{"compound": "tetragonal Ni5GeAs", "space_group": "#123", "system": "neutral germanium monovacancy, calculated in a cell of 28 atoms", "method": "DFT (r2SCAN)", "average outward movement of the atoms coordinating the defect site [Å]": -0.035, "largest displacement of a host atom [Å]": 0.037}
{"compound": "monoclinic CaMg11Pd", "space_group": "#12", "system": "neutral calcium monovacancy, calculated in a cell of 52 atoms", "method": "DFT (r2SCAN)", "average outward movement of the atoms coordinating the defect site [Å]": 0.006, "largest displacement of a host atom [Å]": 0.082}
{"compound": "tetragonal manganese gallium oxide", "space_group": "#82", "system": "neutral manganese monovacancy, calculated in a cell of 35 atoms", "method": "DFT (r2SCAN)", "average outward movement of the atoms coordinating the defect site [Å]": 0.483, "largest displacement of a host atom [Å]": 1.023}
{"compound": "LaZrCo10", "space_group": "Pmmm", "system": "neutral Co vacancy (site 1 of 5), 24-atom cell", "method": "DFT (PBEsol)", "average outward movement of the atoms coordinating the defect site [Å]": -0.086, "largest displacement of a host atom [Å]": 0.098}
{"compound": "Sc2HfSiO7", "space_group": "Cm", "system": "neutral O vacancy (site 2 of 5), 44-atom cell", "method": "hybrid DFT (HSE06)", "average outward movement of the atoms coordinating the defect site [Å]": -0.020, "largest displacement of a host atom [Å]": 0.119}
{"compound": "orthorhombic Ba4Ag3Cu", "space_group": "#25", "system": "neutral barium monovacancy (next to 5 Ag and 2 Cu), calculated in a cell of 32 atoms", "method": "DFT (r2SCAN)", "average outward movement of the atoms coordinating the defect site [Å]": 0.074, "largest displacement of a host atom [Å]": 0.225}
{"compound": "cubic ScHf3N4", "space_group": "#221", "system": "neutral hafnium monovacancy, calculated in a cell of 32 atoms", "method": "DFT (r2SCAN)", "average outward movement of the atoms coordinating the defect site [Å]": 0.087, "largest displacement of a host atom [Å]": 0.104}
{"compound": "orthorhombic LaCu4Al8", "space_group": "#71", "system": "neutral lanthanum antisite on the aluminum site (site 2 of 4), calculated in a cell of 26 atoms", "method": "DFT (r2SCAN)", "average outward movement of the atoms coordinating the defect site [Å]": 0.106, "largest displacement of a host atom [Å]": 0.208}
{"compound": "tetragonal SrCa2Al", "space_group": "#123", "system": "neutral strontium antisite on the calcium site, calculated in a cell of 32 atoms", "method": "DFT (r2SCAN)", "average outward movement of the atoms coordinating the defect site [Å]": 0.066, "largest displacement of a host atom [Å]": 0.185}
{"compound": "tetragonal Ba2CuO2F2", "space_group": "#139", "system": "neutral barium monovacancy, calculated in a cell of 35 atoms", "method": "DFT (r2SCAN)", "average outward movement of the atoms coordinating the defect site [Å]": 0.232, "largest displacement of a host atom [Å]": 0.306}
{"compound": "wurtzite CdTe", "space_group": "P63mc", "system": "neutral Cd-on-Te antisite, 36-atom cell", "method": "DFT (r2SCAN)", "average outward movement of the atoms coordinating the defect site [Å]": 0.013, "largest displacement of a host atom [Å]": 0.097}
{"compound": "tetragonal Ga2Al3P5", "space_group": "#119", "system": "neutral gallium antisite on the aluminum site (site 2 of 2), calculated in a cell of 50 atoms", "method": "hybrid DFT (HSE06)", "average outward movement of the atoms coordinating the defect site [Å]": 0.003, "largest displacement of a host atom [Å]": 0.003}
{"compound": "tetragonal AgCuZn2", "space_group": "#119", "system": "neutral copper antisite on the silver site, calculated in a cell of 36 atoms", "method": "DFT (r2SCAN)", "average outward movement of the atoms coordinating the defect site [Å]": -0.062, "largest displacement of a host atom [Å]": 0.089}
{"compound": "Mn2CoSb", "space_group": "F-43m", "system": "neutral Sb vacancy, 32-atom cell", "method": "DFT (r2SCAN)", "remark": "doubtful: the cell may not be fully relaxed", "average outward movement of the atoms coordinating the defect site [Å]": -0.462, "largest displacement of a host atom [Å]": 0.967}
{"compound": "tetragonal Nb3Mo", "space_group": "#123", "system": "neutral niobium monovacancy (next to 4 Mo and 4 Nb), calculated in a cell of 32 atoms", "method": "DFT (r2SCAN)", "average outward movement of the atoms coordinating the defect site [Å]": -0.091, "largest displacement of a host atom [Å]": 0.153}
{"compound": "tetragonal YAsTe", "space_group": "#129", "system": "neutral tellurium monovacancy, calculated in a cell of 48 atoms", "method": "DFT (r2SCAN)", "average outward movement of the atoms coordinating the defect site [Å]": 0.156, "largest displacement of a host atom [Å]": 0.195}